{"compound": "breakdown of Mo(CH₂CHCH₂)(CO) already adsorbed on molybdenum (110) into Mo(CH₂CHCH₂)* and CO*", "method": "harmonic transition-state theory on RPBE//rev-vdW-DF2", "log10 k_f(200 °C) in s⁻¹": 3.3, "log10 k_f(300 °C) in s⁻¹": 5.1, "log10 k_f(400 °C) in s⁻¹": 6.3, "log10 of the reverse rate constant in s⁻¹ at 300 °C, per site at unit coverages": 10.0}
{"compound": "reaction Ru(Me-amd)2(CO)2* → Ru(Me-amd)2(CO)* + CO* on Ru(0001)", "system": "Me-amd: N,N'-dimethylacetamidinate", "method": "harmonic transition-state theory on RPBE//rev-vdW-DF2", "log10 k_f(200 °C) in s⁻¹": 7.7, "log10 k_f(300 °C) in s⁻¹": 8.5, "log10 k_f(400 °C) in s⁻¹": 9.1, "log10 of the reverse rate constant in s⁻¹ at 300 °C, per site at unit coverages": 1.8, "log10 of the reaction probability per gas-surface collision at 300 °C": -13.8}